Relaxed structures from a DFT study of Al on Zr's site next to Y on Zr's site in HfZrO4 (Pc); polar orthorhombic phase, Hf and Zr in alternate (001) planes

They can include metastable forms, forms that only their symmetry keeps from distorting, and reference structures, such as a clean host or a free molecule. Many lattices were held, and may come from another functional. Learned potentials proposed many of the starting structures, and made any amorphous part.

A supercell with the defect (1 Al, 24 Hf, 96 O, 1 Y and 22 Zr atoms, charge -1, net moment 1 μB), relaxed in HSE06:
144
Lattice="-5.2731 -10.1022 5.0861 -5.25 5.0511 -10.1482 5.2808 -5.0511 -10.1641" pbc="T T T"
Al -0.375 -1.128 -17.519
O -1.407 -4.878 -16.477
O -1.424 0.132 -16.486
O -0.717 -2.179 -15.942
Hf -2.435 -6.245 -15.216
Hf 0.182 -3.848 -15.201
Hf -2.453 -1.192 -15.204
O -3.807 -5.214 -13.964
O -1.188 0.189 -13.965
O -1.184 -4.866 -13.948
O -3.81 -0.174 -13.95
O -4.532 -7.868 -13.436
O -1.902 -7.222 -13.429
O -4.544 -2.868 -13.423
O -1.927 -2.182 -13.418
O 0.685 -2.893 -13.348
Zr -2.766 -8.934 -12.707
Zr -5.398 -6.233 -12.685
Zr -0.128 -6.227 -12.682
Zr -2.768 -3.874 -12.673
Zr 2.486 -3.863 -12.677
Zr -0.163 -1.186 -12.68
Zr -2.774 1.199 -12.677
O -4.163 -10.322 -11.565
O -1.416 -9.932 -11.414
O -4.029 -5.238 -11.401
O 1.238 -5.235 -11.391
O -1.404 -4.879 -11.397
O 3.86 -4.862 -11.373
O -4.048 -0.158 -11.422
O -1.42 0.178 -11.411
O -3.348 -7.94 -10.86
O -5.985 -7.273 -10.893
O -0.71 -7.259 -10.876
O 1.923 -2.852 -10.862
O -3.349 -2.839 -10.871
O -5.981 -2.196 -10.871
O -0.725 -2.2 -10.866
O -3.364 2.205 -10.826
Hf -2.453 -11.286 -10.153
Hf -5.079 -8.969 -10.199
Hf 0.198 -3.869 -10.151
Hf -5.111 1.175 -10.18
Hf 0.201 -8.923 -10.145
Hf -2.439 -6.253 -10.146
Hf 2.892 -6.226 -10.106
Hf -5.068 -3.866 -10.14
Hf -2.459 -1.153 -10.119
O -3.835 -10.286 -8.938
O -1.179 -9.922 -8.889
O -3.801 -5.226 -8.889
O 1.494 -5.232 -8.874
O -6.439 -4.882 -8.899
O -1.166 -4.883 -8.885
O -3.902 -0.134 -8.912
O -1.13 0.125 -8.92
O -6.466 0.212 -8.871
O 4.188 -4.954 -8.811
O -4.545 -7.925 -8.374
O 0.754 -7.902 -8.355
O -1.904 -7.241 -8.35
O -7.178 -2.174 -8.359
O -4.811 2.531 -8.35
O -1.932 -12.261 -8.33
O -7.192 -7.219 -8.34
O 3.446 -7.245 -8.273
O -4.554 -2.866 -8.341
O 0.714 -2.887 -8.349
O -1.938 -2.172 -8.343
Zr -0.149 -11.306 -7.599
Zr -2.787 -8.925 -7.633
Zr 2.485 -8.942 -7.596
Zr -5.398 -6.247 -7.618
Zr -0.136 -6.233 -7.6
Zr -8.055 -3.857 -7.61
Zr -2.771 -3.866 -7.604
Zr 2.51 -3.868 -7.61
Zr -5.404 -1.164 -7.597
Zr -0.133 -1.197 -7.611
Y -2.739 1.23 -7.54
O -4.045 -10.284 -6.357
O -9.321 -5.221 -6.378
O -6.656 -4.848 -6.351
O 1.216 -10.269 -6.337
O -1.411 -9.912 -6.338
O -4.032 -5.236 -6.333
O 1.215 -5.233 -6.326
O -1.41 -4.88 -6.332
O -4.08 -0.2 -6.278
O -1.337 0.118 -6.284
O -8.63 -2.817 -5.853
O -0.712 -12.3 -5.797
O -3.337 -7.908 -5.814
O 1.905 -7.907 -5.798
O -5.966 -7.263 -5.834
O -0.709 -7.246 -5.797
O -3.336 -2.85 -5.805
O 1.926 -2.862 -5.805
O -5.985 -2.199 -5.789
O -0.716 -2.231 -5.805
O -3.389 2.202 -5.621
Hf -2.432 -11.282 -5.081
Hf -5.076 -8.932 -5.078
Hf 0.181 -8.926 -5.074
Hf -7.688 -6.193 -5.088
Hf -2.449 -6.23 -5.072
Hf -5.061 -3.859 -5.077
Hf 0.186 -3.876 -5.069
Hf -2.454 -1.172 -5.064
Hf 0.199 -14.01 -5.031
O -8.911 -5.029 -3.962
O -3.8 -10.28 -3.825
O -1.188 -9.927 -3.814
O -3.79 -5.216 -3.803
O -1.18 -4.875 -3.805
O -6.368 -4.82 -3.807
O -3.823 -0.179 -3.777
O -1.199 0.199 -3.782
O -1.921 -12.296 -3.289
O -4.563 -7.921 -3.291
O -1.922 -7.237 -3.28
O -7.195 -7.096 -3.32
O 0.714 -2.859 -3.276
O -4.532 -2.848 -3.263
O -1.922 -2.183 -3.296
Zr -2.784 -8.922 -2.543
Zr -5.426 -6.223 -2.548
Zr -0.151 -6.242 -2.536
Zr -2.781 -3.845 -2.518
Zr -0.158 -1.173 -2.543
O -4.017 -10.293 -1.273
O -1.408 -9.913 -1.26
O -4.056 -5.218 -1.245
O -1.413 -4.874 -1.246
O -6.033 -7.292 -0.767
O -0.755 -2.222 -0.792
O -3.371 -7.894 -0.741
O -3.337 -2.848 -0.682
Hf -2.446 -11.278 -0.002
Hf -5.089 -8.942 -0.009
Hf -2.466 -6.235 0.01
O -3.833 -10.273 1.238
O -3.835 -5.234 1.276
O -4.571 -7.908 1.766
